Simulation summary

| compound | space group | method | mean atomic volume [Å³/atom] |
|---|---|---|---|
| Sn₂AlZn₃Y₃La₃ | #44 | MACE-MPA-0 (machine-learned potential) | 26.4 |